{"formula": "Zr₂Al₂O₇ in non-crystalline form", "case": "one H2 molecule", "xc": "PBE0-D3(BJ) on r2SCAN+rVV10 geometries", "remark": "not checked against measurements; a learned potential made the glass; for the intact gas, which may also react with the glass", "insertion energy at the most favorable site (from the gas phase, negative when bound, median across 5 cells) [eV]": 0.05}
{"formula": "bilayer of a-ZrO₂ on top of a-SiO₂", "case": "Zr atom (bonded to 7 O at 2.00 to 2.57 Å; 4.2 Å from the defect's centre; 2.9 Å into the amorphous ZrO2 from the interface) at interstitial H (charge -1; 3.1 Å into the amorphous ZrO2 from the interface) in a stack", "xc": "HSE06 ΔSCF", "remark": "atoms' shifts narrowly missed their lab check; one small model of the interface", "Zr 3d binding energy shift relative to the average inside the defect-free amorphous ZrO₂ [eV]": -0.35}
{"formula": "vapor-phase protonolysis of Al(N(CH₃)₂)3 with CH₃SH, yielding Al(N(CH₃)₂)2(CH₃S) + HN(CH₃)₂", "xc": "ωB97M-V//ωB97X-D3(BJ)", "remark": "this method missed its lab check on activation energies", "enthalpy of the singlet transition state relative to the separated reactants at 298 K [kJ mol⁻¹]": -12.8}
{"formula": "wurtzite-phase ZnO (0001) layer between two grounded Ti-terminated TiC (111) contacts", "case": "single-domain model, film thickness of 8 cation planes, TiC (rock salt) epitaxially strained to the film", "xc": "r2SCAN+rVV10", "remark": "not checked against measurements", "average out-of-plane polar cation–anion displacement in the bulk [angstrom]": 0.63}
{"formula": "gas-phase oxidative-addition pathway from CoH(PF₃)₃ + Si₂H₆ to CoH(SiH₃)₂(PF₃)₃", "xc": "ωB97M-V//ωB97X-D3(BJ)", "remark": "this method missed its lab check on activation energies", "enthalpy of the singlet transition state relative to the separated reactants at 298 K [kJ mol⁻¹]": -23.8}
{"formula": "bare wurtzite ZnO(10-10)", "case": "reaction ZrCl4 → ZrCl3* + Cl* (dissociative adsorption), 1.34 nm² cell", "xc": "r2SCAN+rVV10", "remark": "so low a frequency is only rough", "lower bound on the imaginary frequency of the transition state [1/cm]": 79}
{"formula": "reaction [TeO(OH)₂(H₂O)] + C₃H₄O₄ ⇌ [Te(C₃H₃O₄)(OH)₃] + H₂O in aqueous solution", "case": "ligand, in any protonation state: malonate", "xc": "LC-ωPBE-D3(BJ)/SMD//B3LYP-D4 with no outer waters", "remark": "not checked against measurements, and ωB97M-V/SMD's mean absolute error on binding constants is 9.3 log units", "log10(Keq) at T = 25 °C": 5.4}
{"formula": "reaction SiH* → H* + Si* on Si-terminated Mo3Si(110) precovered with 14.8 Si per nm²", "case": "simulation cell of 1.35 nm² in the surface plane", "xc": "optB88-vdW//rev-vdW-DF2", "remark": "the same calculation in rev-vdW-DF2 missed its lab check on clean surfaces' barriers; the layer has a lower arrangement that the search missed", "transition-state energy relative to that on the clean surface, both referenced to the gas phase [eV]": 1.07}
{"formula": "excess Li atom in non-crystalline Ni₅₀Zr₅₀", "case": "seeded in the largest open-volume sites and relaxed, site-averaged", "xc": "RPBE on r2SCAN geometries", "remark": "not checked against measurements; a learned potential made the glass", "heat of solution relative to bulk Li [eV]": 0.67}
{"formula": "β-Si3N4(0001) with 6.0 NH2 and 6.0 NH per nm²", "case": "band of the Si-N stretch of NH2 bonded to Hf and Si (2 modes per cell) at the reacting site after the step N-HfCl(NH2)2* + NH3 → N-Hf(NH2)3* + HCl (earlier: HfCl4 binds at N-H and loses Cl as HCl, then NH3 replaces the grafted group's Cl with NH2, releasing HCl (twice)), 1.5 nm² cell", "xc": "r2SCAN+rVV10", "remark": "the product may have lower forms; less sure, as it couples to atoms that were held", "band composition (share of the assigned motion) [%]": 75}
{"formula": "amorphous Ga-Zn mixed oxide with a molar Ga-to-Zn ratio of 1:5", "case": "Zn atom (bonded to 5 O; to 4 O without the defect; 3.74 Å from the defect) at interstitial H (charge -1; as a hydroxyl; nearest metals Zn at 2.4 Å, Ga at 2.4 Å, Zn at 2.5 Å, Zn at 2.7 Å and Zn at 2.7 Å)", "xc": "DFT (r2SCAN)", "remark": "not checked against measurements; a learned potential made the glass; metals trap two of the electrons, and in HSE06 such forms are almost never as stable as charge +1; includes a lasting rearrangement of the glass; without the cell's charged background, about 0.2 eV higher per unit of positive charge; with the core hole its sign may differ", "initial-state contribution to the Zn 1s binding energy shift from the average over Zn atoms in the defect-free film [eV]": -0.10, "initial-state contribution to the Zn 1s binding energy shift, referenced to the same atom with no defect present [eV]": -0.24}
{"formula": "bare GaN(10-10)", "case": "band of the antisymmetric N-C stretch of CH3 bonded to N (one mode per cell) at the reacting site after the step SiMe3(NMe2) → SiMe3* + NMe2*, 1.0 nm² cell", "xc": "rev-vdW-DF2", "remark": "the product may have lower forms", "mean internuclear distance r of the bonds taking part in the stretch [angstrom]": 1.451}